First-principles data

* CsCl-type TaMo: DFT (PBE) bulk modulus 231 GPa
* monoclinic Ge3Si3C (Cm, No. 8): PET-MAD-S 1.6 (machine-learned potential) bulk modulus 96 GPa
* monoclinic Sr2CP2Cl2 (C2/m, No. 12): PET-OMat-S+D3(BJ) (machine-learned potential) bulk modulus 33 GPa
* tetragonal TlBiSSe (P4/mmm, No. 123): SevenNet-l3i5 (machine-learned potential) bulk modulus 51 GPa
* rhombohedral LiBiO3 (R-3, No. 148): SevenNet-l3i5 (machine-learned potential) bulk modulus 63 GPa
* hexagonal WS2 (P6_3/mmc, No. 194): SevenNet-l3i5+D3(BJ) (machine-learned potential) bulk modulus 57 GPa [observed: bulk modulus = 61 GPa]
* rhombohedral Ge3C (R3m, No. 160): GFN1-xTB (tight binding) bulk modulus 93 GPa
* rhombohedral NaSbS2 (R-3m, No. 166): MACE-MPA-0 (machine-learned potential) bulk modulus 41 GPa